DFT results

Crystal  Space group  System  Method  Remark  Result  observed
BaPt2GeBi  P21/m  (100) face, film thickness 9.5 Å  HSE12  -  calculated band gap 0.00 eV  -
Pd5SnSe2  I4/mmm  sheet, 1 layer  HSEsol  doubtful  density of states within about 0.2 eV of the Fermi level 0.353 states/eV per atom  -
InGa5Sb6  P2  substitutional P impurity at the Sb site (next to 3 Ga and 1 In), substitution level 1/12  DFT (r2SCAN)  -  calculated gap between filled and empty levels 0.185 eV  -
Rh2AgSe4  I41/amd  neutral native Rh interstitial, 28-atom cell, μ_i = μ_i(pure element)  DFT (PBEsol)  -  formation energy 0.98 eV  -
CuSbTe  Pnma  (110) face, film thickness 8.2 Å  DFT (PBEsol)  -  surface energy 0.47 J/m²  -
ordered Sc0.8Ga0.2N  Immm  (010) face, film thickness 4.5 Å  MACE-MPA-0+D3(BJ) (machine-learned potential)  -  surface energy 1.56 J/m²  -
LaAg2SnGe  I4mm  -  DFT (r2SCAN)  -  lattice constant a 4.463 Å; lattice constant c 11.44 Å  -
PdAl2  Fm-3m  substitutional Pb impurity at the Al site, 12.5% Pb-doped  hybrid DFT (HSE06)  doubtful  density of states within about 0.4 eV of the Fermi level 0.336 states/eV per atom  -
Cr3NAs  I4/mcm  (100) surface, 10.5 Å film  r2SCAN+rVV10  doubtful: the cells may be in different spin or electronic states, so their differences needn't come from the stated change  density of states within about 0.2 eV of the Fermi level 0.389 states/eV per atom; spin polarisation near the Fermi level 54.63 %; largest spin moment on one atom 2.914 μB  -
Co3Cu2Al8  Cmmm  -  DFT (r2SCAN)  -  lattice constant a 8.011 Å; lattice constant b 11.36 Å; lattice constant c 4.027 Å; density 4.709 g/cm³; mean distance to the nearest neighbour 2.428 Å; shortest distance between two atoms 2.397 Å  -
NiV2O6  Amm2  (010) face, film thickness 8.0 Å  PBEsol+U  -  ionization energy 7.05 eV  -
PrAlH6  R-3m  (11-20) face, film thickness 12.6 Å  DFT (r2SCAN)  doubtful: it includes the strain energy of another functional's geometry  surface energy 0.47 J/m²  -
ScCo2ZnGe2  P-3m1  Cd substituting for Zn, 1 in 6  DFT (LDA)  -  density of states within about 0.4 eV of the Fermi level 0.684 states/eV per atom  -
Sr2CuO3  Immm  substitutional Mg impurity at the Cu site, substitution level 1/5  DFT (PBEsol)  -  substitution energy -2.54 eV  -
PbZnSeTe  P3m1  sheet, 1 layer  DFT (LDA)  -  ionization energy 5.90 eV  -
PrSn2  Cmmm  -  DFT (PBEsol)  -  calculated band gap 0.00 eV  -
Sc4PtNi3  R-3m  (11-20) surface, 6.7 Å film  DFT (PBEsol)  -  surface energy 1.48 J/m²  -
WO3  R-3c  -  DFT (PBEsol)  doubtful: two programs disagree under PBEsol  calculated band gap 0.78 eV  WO3 (P21/c): band gap = 2.7 eV (indirect)
chalcopyrite CuInS2  I-42d  Ti substituting for Cu, 10% Ti  DFT (r2SCAN)  -  lattice constant a 5.561 Å; lattice constant c 11.21 Å; mean distance from the doped site to its 4 nearest neighbours 2.432 Å; change in volume per atom 2.209 %  -
Mg2Au4AgAl  R-3m  neutral Mg-on-Al antisite, 32-atom cell, from the pure elements  optB88-vdW  doubtful: it includes the strain energy of another functional's geometry  formation energy -0.25 eV  -
Sr2YScAu4Zn4  C2/m  -  DFT (PBEsol)  -  density 8.714 g/cm³; mean distance to the nearest neighbour 2.775 Å; lattice constant a 16.67 Å; lattice constant b 4.493 Å; lattice constant c 7.817 Å; β of the conventional cell 117.8 °  -
Mg2AuIn  P4/mmm  Ge substituting for In, 1 in 8  r2SCAN+SOC  -  density of states within about 0.4 eV of the Fermi level 0.303 states/eV per atom  -
WIr  -  (110) film, about 8 Å thick ({100} on the underlying cubic axes), with Ni for the outermost Ir  hybrid DFT (HSE06)  -  calculated band gap 0.00 eV  -
TiVAl2  P4/mmm  (110) face, film thickness 7.7 Å  HSEsol  -  calculated band gap 0.00 eV  -
Li2UBr6  P-31c  two-dimensional structure, 1 monolayer  rVV10  not the ground state  electron affinity 5.16 eV  -
Ba4SrIn6  P-6m2  Al substituting for In (10-fold site), 1 in 18  r2SCAN+SOC  -  density of states within about 0.4 eV of the Fermi level 0.644 states/eV per atom  -
Be2HgZnSe4  Cm  -  DFT (r2SCAN)  -  calculated band gap 1.55 eV  -
ZrTi4NbN6  P2/m  neutral N-site vacancy (site 2 of 4), 24-atom cell, μ_i = μ_i(pure element)  DFT (PBEsol)  doubtful  formation energy 2.55 eV  -
SrLa5In4  P4/mmm  (110) face, film thickness 8.3 Å  optPBE-vdW  -  density of states within about 0.2 eV of the Fermi level 1.413 states/eV per atom  -
NbMo3C2N2  P-6m2  -  DFT (PBEsol)  -  density of states within about 0.4 eV of the Fermi level 0.262 states/eV per atom  -
MgSc3N  P1  substitutional S impurity at the N site (site 2 of 2), substitution level 1/6  HSEsol  -  density of states within about 0.4 eV of the Fermi level 0.574 states/eV per atom  -
Ba2SrCl6  Immm  -  DFT (r2SCAN)  doubtful  hole mass (harmonic mean over directions) 1.256 m_e  -